Q: What does HSE06 with spin–orbit coupling give for B substituting for Si in plane 5 (site 2, 4 Si neighbors) at the a-Ti0.33Si0.67/Si interface, sample 4?
A: The ΔE_seg (bulk reference) is -0.23 eV and the change in electron Schottky barrier height is 1.291 eV.

Task: estimate the r2SCAN (our DFT code, unrelaxed) result for the boron impurity neighbouring 1 Ti in a cavity of the amorphous Ti0.33(Si,Ge)0.67 overlayer at its junction with the Si0.5Ge0.5 substrate (site 2 of sample 4).
Answer: ΔE_seg (bulk reference) -0.2 eV and change in electron Schottky barrier height 0.017 eV

Q: What does HSE06 with spin–orbit coupling give for substitutional P on Si site 1 (3 Ge and 1 Si neighbors) in layer 1 of the a-Ti0.50(Si,Ge)0.50/Si0.5Ge0.5 interface (sample 15)?
A: The ΔE_seg (bulk reference) is -0.85 eV and the change in electron Schottky barrier height is -0.420 eV.

Task: estimate the HSE06 with spin–orbit coupling result for P_Si in the film at the a-Ti0.50Si0.50/Si interface (wide sample 7, site 23, coordination: 7 Ti, 2 Si).
Answer: ΔE_seg (bulk reference) -0.7 eV and change in electron Schottky barrier height -0.004 eV

Q: What does HSE06 (VASP, unrelaxed) give for P substituting for Si in plane 4 (site 3, 4 Si neighbors) at the a-Co0.50Si0.50/Si interface, sample 2?
A: The ΔE_seg (bulk reference) is -0.6 eV and the change in electron Schottky barrier height is -1.21 eV.

Q: What does r2SCAN (VASP, unrelaxed, k points: 4) give for aluminum incorporated in the film on the silicon site surrounded by 7 titanium and 3 silicon atoms (site 7) in sample 6 of silicon contacted with amorphous Ti0.50Si0.50?
A: The ΔE_seg (bulk reference) is -1.01 eV and the change in electron Schottky barrier height is 0.02 eV.

Task: estimate the r2SCAN (VASP, relaxed) result for Sb for Ge in the film (site 6, with 5 Ti, 1 Ge and 1 Si as neighbours) at a contact of amorphous Ti0.50(Si,Ge)0.50 on Si0.5Ge0.5, wide sample 4.
Answer: ΔE_seg (bulk reference) -0.79 eV, change in electron Schottky barrier height 0.004 eV and volume change on adding the dopant 4.71 Å^3

Q: What does HSE06 with spin–orbit coupling give for As substituting for Si in plane 2 (site 1, 4 Si neighbors) at the a-Ti0.50Si0.50/Si interface, sample 1?
A: The ΔE_seg (bulk reference) is -0.77 eV and the change in electron Schottky barrier height is -0.129 eV.

Q: What does r2SCAN (VASP, relaxed) give for the As-on-Ge defect in atomic layer 4 (site 3, next to 1 Ge and 3 Si atoms) of the Si0.5Ge0.5/amorphous Ti0.50(Si,Ge)0.50 junction, sample 6?
A: The ΔE_seg (bulk reference) is -0.52 eV, the change in electron Schottky barrier height is -0.570 eV and the volume change on adding the dopant is 0.867 Å^3.

Q: What does r2SCAN (our DFT code, unrelaxed, k points: 4) give for P for Si in plane 2 (site 1, with 3 Ge and 1 Si as neighbours) at a contact of amorphous Ni0.50(Si,Ge)0.50 on Si0.5Ge0.5, sample 4?
A: The ΔE_seg (bulk reference) is -0.99 eV and the change in electron Schottky barrier height is -0.357 eV.